Simulation summary

compound, system, functional, remark, result
(101) surface of α-cristobalite SiO2 with 4.9 Q³ silanols per nm², "reaction O-InMe2* + O → O-InMe(CH2)* + OH (hydrogen abstraction by a radical; following O-H* + InMe3 → O-InMe2* + CH4; the grafted In is bonded to one O and one OH of the surface), 1.63 nm² cell", rev-vdW-DF2//r²SCAN+rVV10, not checked against measurements, "intrinsic activation energy (adsorbed state to transition state) 0.14 eV; relative energy of the TS (separated reactants = 0) -0.41 eV; reverse activation energy relative to the adsorbed products 0.06 eV; overall barrier for reaction and desorption, taken as the largest uphill energy difference from any earlier to any later state 0.48 eV"
otherwise clean Si(001)-2×1 under +1.5% in-plane strain, "reaction Cl* + H* → HCl(g) (recombinative desorption) at neighbouring atoms of two dimers in one row (Si-Cl and Si-H), 2.44 nm² cell", r²SCAN+rVV10, this method missed its lab check on barriers; no saddle was found, activation energy Ea 2.87 eV